Simulation summary

ScIn3Te6 [R3] by r2SCAN+rVV10 -> magnetic moment 0.0 μB/atom
wurtz-stannite Cu2MgSiSe4 by a search for surface states (r2SCAN+rVV10) -> calculated energy depth to which empty surface states extend into the bandgap 0.00 eV, calculated extent of occupied surface states into the band gap 0.00 eV, calculated combined extension of occupied and unoccupied surface states into the gap 0.00 eV
ordered MgTe0.5Se0.5 [I-42d], (102) facet by r2SCAN+rVV10 -> E_vac − E_VBM 6.1 eV
MnFeGa [Pnma] by r2SCAN meta-GGA -> heat of formation -0.2 eV/atom
CaSc2O4 [Pnma], (001) facet by r2SCAN meta-GGA (remark: on (001), next to Ca and O) -> energy barrier for dissociative chemisorption of H2(g) with the chosen functional 0.25 eV, dissociation barrier of adsorbed H2 with the functional used in this calculation 0.41 eV, energy of the H2 splitting transition state in the functional used for this attempt 0.25 eV
BaPbGeO4 [P212121] by HSE06 hybrid DFT -> calculated minimum direct energy gap 4.81 eV, calculated band gap with SOC 4.42 eV
NaCa4Ti4NbSi5O25 [P1], neutral oxygen-site vacancy, O-rich chemical potentials by r2SCAN+U -> defect formation enthalpy ΔHf 5.7 eV
Ag3Al [Pmmn], (021) surface by r2SCAN meta-GGA -> E_vac − EF 4.5 eV